Zr₂GeSi₃N₈ (R3̄m, No. 166) | r2SCAN (remark: doubtful: it includes the strain energy of another functional's geometry) | energy of mixing from Ge3Si3N8 and Zr3Si3N8 in the R-3m structure: 45.08 meV/atom